Calculated properties

compound, space group, functional, computed bandgap [eV]
Fe2Co2Ni, I4mm, HSE06 hybrid DFT, 0.00